Computed values

We ran DFT (PBEsol) on double perovskite MgLa2ZrO6 and found that its atomic volume is 13.1 Å3/atom.